With r²SCAN, we obtain for Al-site Ru in AlRh (space group Pm$\bar{3}$m, No. 221) (remark: it's magnetic in only some functionals) a defect relaxation volume (216-site supercell) of 4.8 Å^3, a distance from the point-defect atom to the closest rhodium atom of 2.63 Å, a QTAIM charge of the Ru defect atom of 0.11 e and a Ru defect site moment along the supercell's total magnetic moment of 1.98 μB.

Calculations on the aqueous cleavage of the Si-N bond of Si(NH2)3-N(SiH3)2 (a cluster model of silicon nitride) by acid hydrolysis with H3O⁺ (3 further explicit waters, etchant at 1 mol/L, associative path) with DLPNO-CCSD(T)/CBS//B3LYP-D4 plus ωB97M-V/SMD solvation (remark: this method missed its lab check; probably overstates the barrier, as another protonated group would leave first; ωB97M-V's Si-N barriers are far below those from measured etch rates) yield a Gibbs energy of activation at 25 °C taken as the largest increase from the reactants or any preceding minimum of 85.8 kJ mol⁻¹ and a log10(k$_{Eyring}$/s⁻¹) per bond at 25 °C with 1 mol/L etchant of -2.2.